DFT results

formula & case & theory & remark & log₁₀ of the equilibrium fractional surface coverage of the undissociated molecule at 250 °C, reactions excluded \\
\hline
TiN(111), with a full layer of F in the places of the next N & (cyclopentadienyl)tris(dimethylamido)hafnium adsorbed, 0.93 nm² cell, gas at 10 Pa & transition-state theory on optB88-vdW//r²SCAN+rVV10 & not checked against measurements & -6.8 \\